Simulation summary

wurtzite beryllium oxide [P63mc, no. 186], interstitial chromium (Cr(i)) diffusion, path: the lowest for long-range travel, charge 0 by r²SCAN (remark: not checked against measurements) => migration energy barrier 1.62 eV, pressure derivative of the migration barrier, dE_m/dP 1.8 Å3
Ti2CN [I41/amd], Sb migration by the interstitial mechanism, an ordered alloy by optB86b-vdW on r²SCAN geometries (remark: not checked against measurements) => migration energy in the (001) plane 4.21 eV, Em (3D), upper bound 4.21 eV, dissolution energy of Sb at the rate-limiting saddle point (reference: bulk antimony) 15.87 eV, energy of the true interstitial relative to the lowest-energy configuration, in which it occupies a host site 3.11 eV, interstitial migration energy Em along a path that never takes a substitutional site 1.12 eV
iridium [Fm-3m, no. 225], vacancy-assisted potassium migration, on Ir's site, paired with a vacancy of Ir by PBEsol on r²SCAN geometries (remark: not checked against measurements) => migration barrier in all three dimensions 2.67 eV, peak energy of the highest impurity–vacancy exchange step, measured from the most strongly bound impurity–vacancy pair 0.13 eV, solute–vacancy binding energy (positive = attractive) 0.69 eV
Ta4N3 [I4/mmm], W migration by the interstitial mechanism, vacancy-ordered rock-salt structure by r²SCAN (remark: not checked against measurements; the ideal crystal is unstable in this method) => migration energy in the (001) plane 2.45 eV, migration barrier in all three dimensions 2.70 eV, dissolution energy of W at the rate-limiting saddle point (reference: bulk tungsten) 11.68 eV
BN [F-43m], Al migration by the interstitial mechanism, path: the lowest for long-range travel, charge +3 by HSE06 (remark: not checked against measurements) => migration energy barrier 2.76 eV, pressure derivative of the migration barrier, dE_m/dP 1.5 Å3, ∂Em/∂ε_biax in the (001) plane, tensile strain positive -58 meV/%, min. dE_m/dε over orientations (uniaxial stress ∥ [110], tensile ε > 0) -151 meV/%, upper limit over orientations of the slope of hopping barrier versus tensile strain, uniaxial loading along [110] 92 meV/%
titanium nitride [Fm-3m, no. 225], vacancy-assisted beryllium migration, on Ti's site, paired with a vacancy of Ti by r²SCAN (remark: not checked against measurements; activation energies built on it missed their lab check) => migration barrier in all three dimensions 3.08 eV, peak energy of the highest impurity–vacancy exchange step, measured from the most strongly bound impurity–vacancy pair 3.08 eV
divanadium nitride [P-31m, no. 162], vacancy-assisted sodium migration, on V's site, paired with a vacancy of V by r²SCAN (remark: not checked against measurements; activation energies built on it missed their lab check) => migration barrier in all three dimensions 3.21 eV, peak energy of the highest impurity–vacancy exchange step, measured from the most strongly bound impurity–vacancy pair 1.60 eV
vanadium nitride [P-6m2, no. 187], vacancy-assisted silver migration, on V's site, paired with a vacancy of V by PBEsol on r²SCAN geometries (remark: not checked against measurements; a structure wasn't relaxed in its final electronic state; activation energies built on it missed their lab check) => migration energy in the (001) plane 2.87 eV, Em (3D), upper bound 3.03 eV, peak energy of the highest impurity–vacancy exchange step, measured from the most strongly bound impurity–vacancy pair 1.82 eV
TiAlN2 [I41/amd], Fe migration by the vacancy mechanism, an ordered alloy, on N's site, paired with a vacancy of N by r²SCAN (remark: not checked against measurements; a lower path may be missing; activation energies built on it missed their lab check) => migration barrier in all three dimensions 3.54 eV, peak energy of the highest impurity–vacancy exchange step, measured from the most strongly bound impurity–vacancy pair 3.54 eV
IrAl [Pm-3m, no. 221], vacancy-assisted rhodium migration, on Ir's site, paired with a vacancy of Ir by optB86b-vdW on r²SCAN geometries (remark: not checked against measurements; an upper bound; activation energies built on it missed their lab check) => migration barrier in all three dimensions 4.56 eV, peak energy of the highest impurity–vacancy exchange step, measured from the most strongly bound impurity–vacancy pair 4.35 eV
titanium disilicide [Fddd, no. 70], vacancy-assisted iridium migration, starting from Ir on Si's site and a vacancy of Si, whose lowest pair has Ir moved to Ti's site, axes a < b < c by PBEsol on r²SCAN geometries (remark: not checked against measurements; activation energies built on it missed their lab check) => migration barrier in all three dimensions 1.45 eV, peak energy of the highest impurity–vacancy exchange step, measured from the most strongly bound impurity–vacancy pair 1.49 eV
diffusion of the interstitial O in bulk tetragonal MoSi2 by RPBE (remark: the same calculation in r2SCAN missed its lab check) => activation energy for migration 0.82 eV
copper dialuminide [I4/mcm, no. 140], vacancy-assisted vanadium migration, on Al's site, paired with a vacancy of Al by PBEsol on r²SCAN geometries (remark: not checked against measurements; an upper bound; activation energies built on it missed their lab check) => migration energy in the (110) plane 1.22 eV, Em (3D), upper bound 2.33 eV, peak energy of the highest impurity–vacancy exchange step, measured from the most strongly bound impurity–vacancy pair 1.18 eV
zirconium diboride [P6/mmm, no. 191], interstitial niobium (Nb(i)) diffusion by optB86b-vdW on r²SCAN geometries (remark: not checked against measurements) => migration energy in the (001) plane 1.37 eV, migration barrier in all three dimensions 1.40 eV, energy of the true interstitial relative to the lowest-energy configuration, in which it occupies a host site 0.58 eV, interstitial migration energy Em along a path that never takes a substitutional site 0.79 eV
ruthenium monosilicide [Pm-3m, no. 221], interstitial antimony (Sb(i)) diffusion by optB86b-vdW on r²SCAN geometries (remark: not checked against measurements) => migration barrier in all three dimensions 2.31 eV, dissolution energy of Sb at the rate-limiting saddle point (reference: bulk antimony) 10.80 eV
theta-alumina, diffusion of oxygen-site chlorine via oxygen vacancies, path: the lowest for long-range travel along one line, charge +1 by HSE06 (remark: not checked against measurements) => migration energy barrier 4.53 eV
sinoite (disilicon dinitride oxide), interstitial silver (Ag(i)) diffusion, path: the lowest for long-range travel along one line, charge 0 by HSE06 (remark: not checked against measurements) => migration energy barrier 0.47 eV, pressure derivative of the migration barrier, dE_m/dP 1.3 Å3
Ru2Al3 [I4/mmm, no. 139], vacancy-assisted gold migration, on Ru's site, paired with a vacancy of Ru by RPBE on r²SCAN geometries (remark: not checked against measurements; an upper bound; activation energies built on it missed their lab check) => migration energy in the (001) plane 3.17 eV, Em (3D), upper bound 6.27 eV, peak energy of the highest impurity–vacancy exchange step, measured from the most strongly bound impurity–vacancy pair 2.22 eV
diffusion of the interstitial O along the (103)[010] symmetric tilt grain boundary in C11b WSi2 by PBEsol (remark: not checked against measurements) => energy barrier to migration along [010] 0.59 eV, energy barrier to migration along [-301] 1.87 eV, excess migration barrier over bulk for the easiest direction -0.38 eV, migration barrier in the easiest direction minus the bulk's, plus the segregation energy -1.67 eV
tungsten mononitride [Pm-3m, no. 221], interstitial scandium (Sc(i)) diffusion by RPBE on r²SCAN geometries (remark: not checked against measurements; a structure wasn't relaxed in its final electronic state; a lower path may be missing) => migration barrier in all three dimensions 6.87 eV, dissolution energy of Sc at the rate-limiting saddle point (reference: bulk scandium) 4.74 eV
MoC [P-6m2], W migration by the vacancy mechanism, on Mo's site, paired with a vacancy of Mo by HSE06 on r²SCAN geometries (remark: not checked against measurements; a hybrid on so coarse a k-mesh is unreliable in a metal; activation energies built on it missed their lab check) => migration energy in the (001) plane 3.41 eV, peak energy of the highest impurity–vacancy exchange step, measured from the most strongly bound impurity–vacancy pair 3.41 eV
titanium [P63/mmc, no. 194], vacancy-assisted potassium migration, on Ti's site, paired with a vacancy of Ti by PBEsol on r²SCAN geometries (remark: not checked against measurements; a structure wasn't relaxed in its final electronic state) => migration barrier in all three dimensions 1.27 eV, peak energy of the highest impurity–vacancy exchange step, measured from the most strongly bound impurity–vacancy pair 1.28 eV, solute–vacancy binding energy (positive = attractive) 1.13 eV
tantalum [P42/mnm, no. 136], interstitial palladium (Pd(i)) diffusion by RPBE on r²SCAN geometries (remark: not checked against measurements; activation energies built on it missed their lab check) => migration barrier in all three dimensions 1.11 eV
NbAl3 [I4/mmm], V migration by the vacancy mechanism, on Al's site, paired with a vacancy of Al by optB86b-vdW on r²SCAN geometries (remark: not checked against measurements; an upper bound; activation energies built on it missed their lab check) => migration energy in the (001) plane 1.19 eV, Em (3D), upper bound 1.44 eV, peak energy of the highest impurity–vacancy exchange step, measured from the most strongly bound impurity–vacancy pair 0.94 eV
rhodium aluminide [Pm-3m, no. 221], vacancy-assisted indium migration, on Al's site, paired with a vacancy of Al by optB86b-vdW on r²SCAN geometries (remark: not checked against measurements; activation energies built on it missed their lab check) => migration barrier in all three dimensions 2.05 eV, peak energy of the highest impurity–vacancy exchange step, measured from the most strongly bound impurity–vacancy pair 2.05 eV
zinc-blende GaAs [F-43m], Ar migration by the interstitial mechanism, path: the lowest for long-range travel, charge 0 by HSE06 => migration energy barrier 1.03 eV
diffusion of the pair of substitutional S and a vacancy on Ni sites in bulk fluorite NiSi2 by PBEsol (remark: not checked against measurements; the defect's lowest form includes an antisite, and might come apart; a path might leave an antisite behind) => activation energy for migration 2.31 eV
zirconium disilicide [Cmcm, no. 63], vacancy-assisted rhodium migration, on Si's site, paired with a vacancy of Si, axes c < a < b by RPBE on r²SCAN geometries (remark: not checked against measurements; activation energies built on it missed their lab check) => migration energy in the (010) plane 1.31 eV, Em (3D), upper bound 1.80 eV, peak energy of the highest impurity–vacancy exchange step, measured from the most strongly bound impurity–vacancy pair 1.33 eV
diffusion of the pair of substitutional O and a vacancy on N sites along the (10-12) twin boundary in WC-type TaN by PBEsol (remark: not checked against measurements) => energy barrier to migration along [10-1-1] 4.84 eV
diffusion of the interstitial O along the coincidence interface of RuAl(110) with Si-terminated 3C-SiC(111), matched at 13:20 surface cells, rotated by 16.1°, SiC strained by 0.8% and -1.3% by RPBE (remark: the same calculation in r2SCAN missed its lab check; an idealized interface) => energy barrier to migration along [001] 2.18 eV, energy barrier to migration along [1-10] 2.18 eV, excess migration barrier over bulk for the easiest direction 0.92 eV, migration barrier in the easiest direction minus the bulk's, plus the segregation energy -1.58 eV
Ta4N5 [I4/m, no. 87], interstitial beryllium (Be(i)) diffusion by PBEsol on r²SCAN geometries (remark: not checked against measurements; a lower path may be missing) => activation energy for migration in the [001] direction 4.96 eV, Em (3D), upper bound 5.04 eV, dissolution energy of Be at the rate-limiting saddle point (reference: bulk beryllium) 5.57 eV
molybdenum mononitride [Pnma, no. 62], interstitial niobium (Nb(i)) diffusion, axes b < c < a by RPBE on r²SCAN geometries (remark: not checked against measurements; the perfect host can distort, which makes this less sure) => activation energy for migration in the [010] direction 2.50 eV, migration barrier in all three dimensions 2.58 eV, dissolution energy of Nb at the rate-limiting saddle point (reference: bulk niobium) 8.95 eV, energy of the true interstitial relative to the lowest-energy configuration, in which it occupies a host site 1.60 eV, interstitial migration energy Em along a path that never takes a substitutional site 1.79 eV